Crystal  Symmetry  Case  Method  Remark  Specific surface energy [J m⁻²]
Ru₂LuSi₂(100) surface  I4/mmm, #139  film thickness 4.2 Å  PBEsol  doubtful: it includes the strain energy of another functional's geometry  2.51
Ni₂Pd(010) surface  Immm, #71  film thickness 8.8 Å  PBEsol  -  2.30